- orthorhombic MgSiN2 (Pna21), interstitial H: r2SCAN (remark: in a cell of 32 atoms) binding energy of an extra hydrogen atom to the host lattice -2.85 eV, effective volume of one added hydrogen atom 2.8 Å^3